crystal & space group & system & method & result \\
\hline
GaSiTe & R-3m & - & r²SCAN+D4 & theoretical density 4.64 g/cm3; energy above the lowest-energy combination of other phases 28 meV per atom \\
In1 Rh1 Ti6 & #200 & - & r2SCAN & theoretical density 6.22 g/cm3; energy above the lowest-energy combination of other phases 70 meV per atom; cohesive energy E$_{c}$ 4.76 eV atom⁻¹; N(E$_{F}$) 0.79 per eV per atom \\
Au2 Cu2 Se1 Te5 & #59 & - & r2SCAN & theoretical density 7.85 g/cm3; cohesive energy E$_{c}$ 2.85 eV atom⁻¹; N(E$_{F}$) 0.57 per eV per atom \\
Ge6 Pd20 Y3 & #225 & - & r2SCAN & theoretical density 9.86 g/cm3; energy above the lowest-energy combination of other phases 11 meV per atom; cohesive energy E$_{c}$ 4.74 eV atom⁻¹; N(E$_{F}$) 0.38 per eV per atom \\
BaCa9Ir20 & R-3m & - & r2SCAN & theoretical density 13.37 g/cm3; energy above the lowest-energy combination of other phases 33 meV per atom; cohesive energy E$_{c}$ 5.94 eV atom⁻¹; N(E$_{F}$) 0.74 per eV per atom \\
Ca1 In8 Sc7 Te16 & #2 & - & r²SCAN+rVV10 & theoretical density 5.69 g/cm3; energy above the lowest-energy combination of other phases 28 meV per atom; cohesive energy E$_{c}$ 3.91 eV atom⁻¹; N(E$_{F}$) 0.06 per eV per atom \\
Cs2MgP2S6 & P21/c & - & r²SCAN+rVV10 & theoretical density 3.05 g/cm3; energy above the lowest-energy combination of other phases -57 meV per atom; cohesive energy E$_{c}$ 3.73 eV atom⁻¹ \\
Be3 H4 Te5 Zn4 & #81 & - & r²SCAN+rVV10 & theoretical density 4.69 g/cm3; energy above the lowest-energy combination of other phases 41 meV per atom; cohesive energy E$_{c}$ 2.84 eV atom⁻¹ \\
Al1 C2 Si1 & #164 & - & r2SCAN & theoretical density 3.10 g/cm3; energy above the lowest-energy combination of other phases 229 meV per atom; cohesive energy E$_{c}$ 5.89 eV atom⁻¹ \\
Ag3 Co3 O8 Pt1 & #10 & NM calculation & r²SCAN+U+rVV10 & theoretical density 8.22 g/cm3 \\
Li3 Nb1 S8 Zn4 & #81 & - & r2SCAN & theoretical density 3.20 g/cm3; energy above the lowest-energy combination of other phases 37 meV per atom; cohesive energy E$_{c}$ 3.67 eV atom⁻¹ \\
Gd3 N1 Te3 & #64 & - & r²SCAN+rVV10 & theoretical density 7.50 g/cm3; cohesive energy E$_{c}$ 5.31 eV atom⁻¹ \\